First-principles data

According to r2SCAN+SOC, the Cd_In defect in In₂Pt (Fm3̄m) (sublattice concentration 1/16) has a density of states N(E) averaged over approximately EF ± 0.4 eV of 0.398 states/eV per atom.
According to r2SCAN, Ag₂BaSiSe₂Te₂ (Fmm2) has a CBM effective mass of 0.18 mₑ.
At the PBEsol level, CaCs₂I₄(100) surface (I4/mmm) (15.1 Å slab) shows a surface formation energy of 0.11 J/m2.
At the optB88-vdW level, the neutral V_Ir defect in Ir₄Mg₈Sr (I4/mmm) (pure-element reservoirs, 52-atom supercell) (remark: doubtful: it includes the strain energy of another functional's geometry) shows a ΔEf of 1.85 eV.
At the r2SCAN+D3(BJ) level, the neutral V_Cd defect (site 3 of 4) in Cd₄Mg₂SeTe₅ (Pmm2) (pure-element reservoirs, 24-atom supercell) (remark: doubtful: it includes the strain energy of another functional's geometry) shows a ΔEf of 3.49 eV.
At the PBEsol level, Sc4BiTeS2 (Pmmm) (remark: doubtful: the cell and its end members may not have kept one structure) shows a Sc₄BiS₃–Sc₄BiTe₃ mixing energy (Pmmm endmembers as reference) of 122.9 meV per atom.
At the SCAN+rVV10 level, the neutral V_Pd defect (next to 4 La and 8 Pd) in InPd₆La (P4/mmm) (pure-element reservoirs, 32-atom supercell) (remark: doubtful: it includes the strain energy of another functional's geometry) shows a ΔEf of 1.25 eV.
According to PBEsol, orthorhombic perovskite calcium ruthenium trioxide(001) surface (10.6 Å slab) has a density of states N(E) averaged over approximately EF ± 0.2 eV of 0.502 states/eV per atom and a DOS spin polarization near EF of -3.93 %.
According to PBEsol+DMFT, Rh substituting for Al in MnAl (Pm-3m) (1 in 16) has a long-time d-shell moment in the paramagnet (maximum over sites) of 2.723 μ_B and an instantaneous d-shell moment (maximum over sites) of 3.077 μ_B.
According to r2SCAN, F substituting for O in Bi3Se3O (P63/m) (1 in 4) has an energy of substitution of -0.16 eV.
According to r2SCAN+SOC, BiCu₂Sc₂ (P4/mbm) has a calculated bandgap energy of 0.00 eV.
According to HSEsol, the (11-20) surface of CaHg2 (P6/mmm) (4.9 Å film) (remark: doubtful: it includes the strain energy of another functional's geometry) has a surface formation energy of 0.77 J/m2.
At the LDA level, ZnRu₂V (P4/mmm) shows a formation energy from the elements of -0.21 eV/atom.
At the HSE06 level, MoCrY₂CSi₂(010) surface (Cm) (3.7 Å slab) (remark: doubtful) shows an electron affinity of 3.47 eV.
At the HSE06 level, the neutral Sb_In defect (site 1 of 3) in Al₃In₃P₅Sb (Cm) (supercell of 36 atoms) shows a calculated widest DOS gap near the Fermi level EF of 1.046 eV and a calculated gap between the highest occupied and lowest unoccupied levels of 1.046 eV.
At the r2SCAN+D4 level, Bi2CN17 (P1) (middle pair) (remark: doubtful: it includes the strain energy of another functional's geometry) shows an E(pair) − E(isolated defects) of -0.837 eV.
According to LDA, the Ga_Ca defect in CaAl₂O₄ (monocalcium aluminate) (P2₁/m) (sublattice concentration 1/4) has a total spin magnetic moment of the cell of 0.998 μ_B and a highest spin magnetic moment among all atomic sites of 0.444 μ_B.
At the BEEF-vdW level, AlZr₂Si₂(100) surface (Immm) (5.8 Å slab) (remark: doubtful: it includes the strain energy of another functional's geometry) shows a surface formation energy of 1.93 J/m2.
According to LDA, Al₂SrTe₄(101) surface (P4/nbm) (7.7 Å slab) has an electron affinity of 3.61 eV.
According to PBEsol, Na₃BS₃ (sodium orthothioborate) (C2/c) has a calculated widest DOS gap near the Fermi level EF of 2.465 eV and a calculated gap between the highest occupied and lowest unoccupied levels of 2.465 eV.
At the r2SCAN level, Zn₁₁Sr₃ (Immm) shows a bulk elastic modulus of 53 GPa.
According to r2SCAN+SOC, the neutral Ag_Zn defect in Zn₂Ag₃La (P6/mmm) (pure-element reservoirs, 36-atom supercell) (remark: doubtful: it includes the strain energy of another functional's geometry) has a ΔEf of 0.34 eV.
According to PET-OMAD-S (machine-learned potential), In₄CuPd (I422) has a bulk elastic modulus of 80 GPa.
According to r2SCAN, Sn₂FeY₆(101̄0) surface (P6̄2m) (20.9 Å slab) (remark: doubtful) has a work function of 3.21 eV.
According to r2SCAN+D3(BJ)-ATM, Sr6PtBi2 (P-62m) has a density of states N(E) averaged over approximately EF ± 0.4 eV of 0.555 states/eV per atom.
At the PBEsol level, FeNi₃(100) surface (P4/nmm) (4.9 Å slab) shows a work function of 4.51 eV.
According to PBEsol, Bi₄Y₃Ca (P2/c) has a volume per atom of 31.0 A^3/atom.
At the MS-PBEl level, AlB2-type yttrium disilicide(101̄1) surface (7.8 Å slab) (remark: doubtful) shows a density of states N(E) averaged over approximately EF ± 0.2 eV of 0.318 states/eV per atom.
At the HSE06 level, Ga₂AgLa (Cmcm) shows a calculated bandgap energy of 0.00 eV.
At the SCAN level, Mo6CoRh (Pm-3) shows a density of states N(E) averaged over approximately EF ± 0.4 eV of 0.974 states/eV per atom, a DOS spin polarization near EF of -7.97 % and a highest spin magnetic moment among all atomic sites of 1.786 μ_B.
According to r2SCAN, SnCuBa(100) surface (P4/nmm) (11.7 Å slab) has a surface formation energy of 0.61 J/m2.
At the HISS level, the Pd_Co defect in AlCoSi (P2₁/m) (sublattice concentration 1/12) (remark: doubtful: this method may have relaxed the cell to another structure than the given one) shows a density of states N(E) averaged over approximately EF ± 0.4 eV of 0.256 states/eV per atom.